We ran r²SCAN+D3(BJ) on a P substitutional on S (1-fold site) in BiOS2Sb in P4/nmm (25% P) and found that its a-axis lattice constant is 3.857 angstrom, its unit-cell parameter c is 14.04 angstrom, its ⟨d_NN⟩ at the dopant site is 2.438 angstrom and its relative change in volume per atom is 0.730 %.